- bare Co(0001), surface Co atom (bonded to 9 Co, and to B of the adsorbate; 0.1 Å above the adsorbate-free surface's top heavy atom; one of 2 alike) beside reacted B2H6 (split into B2H5 (on Co) and H (on Co)), coverage 1.19 per nm²: PBEsol ΔSCF on r2SCAN+rVV10 geometries (remark: its lab check passed, but had no case like this; its calibration, in a metal, may not carry over; other products may be lower; about the mean of a spin-split line) core-level Co 2p3/2 binding energy (from the Fermi level, calibrated to one measured line) 778.17 eV
- clean CoSi2(111) surface with Si–Co–Si trilayer termination, surface Co atom (bonded to H and 7 Si; 0.6 Å below the adsorbate-free surface's top heavy atom) beside reacted AlH3(NMe3) (split into C3H11AlN (on Co and Si) and H (on Co)), adsorbate coverage of 0.91 per nm²: PBEsol ΔSCF on r2SCAN+rVV10 geometries (remark: its lab check passed, but had no case like this; its calibration, in a metal, may not carry over; other products may be lower) core-level Co 2p3/2 binding energy (from the Fermi level, calibrated to one measured line) 778.53 eV